With LDA, we obtain for the (010) surface of ordered Ga0.75Al0.25N (Cm) (7.9 Å film) an average nearest-neighbor distance of 1.855 Å, a geometric slab thickness excluding atomic radii of 6.341 Å and a shortest interatomic contact of 1.773 Å. Calculations on YScGaN3 (P3m1) with WC yield a calculated max. energy gap near E_F of 0.781 eV and a calculated energy gap between occupied and unoccupied states of 0.781 eV. With PBE, we obtain for the (11-20) surface of GaHf (P-6m2) (7.8 Å film) a density of states within about 0.2 eV of the Fermi energy of 0.876 states/eV per atom. Calculations on a 2D sheet of BrCY (C2/m) (1 layer) with r2SCAN+rVV10 yield a density of states within about 0.2 eV of the Fermi energy of 0.250 states/eV per atom. With PBEsol, we obtain for the Ga(Co) defect (site 4 of 4) in Co4FeNi (P3m1) (under +1% of biaxial strain in the (0001) plane, 6.25% Ga) a density of states within about 0.4 eV of the Fermi energy of 1.106 states/eV per atom, an electron spin polarization in an energy window around E_F of -43.75 %, a net spin magnetisation per cell of 34.8 Bohr magnetons and a largest local magnetic moment (spin contribution) of 2.356 Bohr magnetons. With r²SCAN, we obtain for AlGa3Sb4 (P-43m) a compression modulus of 55 GPa. With LDA, we obtain for GeO8SiSn2 (Immm) an effective mass of electrons of 0.24 m0. With PBE, we obtain for the (001) surface of B1 MgO (6.3 Å film) (remark: doubtful: it includes the strain energy of another functional's geometry) an E_surf of 0.81 J m-2. Experimentally, the (001) surface of MgO (Fm-3m) has a surface energy of 1.2 J/m² (rock-salt, (001) face). With LDA, we obtain for wurtzite GaN a calculated electronic band gap of 1.84 eV. In the lab, it shows a band gap of 3.44 eV (2H, direct). With HSE06, we obtain for a 2D sheet of Pt2S5Se3Sn2 (remark: doubtful) an electron affinity χ of 4.60 eV. Calculations on the (010) surface of HfO8Sn3 (Cmmm) (6.9 Å film) with SevenNet-0 (machine-learned potential) yield an E_surf of 0.90 J m-2. Calculations on the (110) surface of zinc-blende GaSb (F-43m) (8.8 Å film) with SCAN (remark: doubtful: it includes the strain energy of another functional's geometry) yield an E_surf of 0.58 J m-2.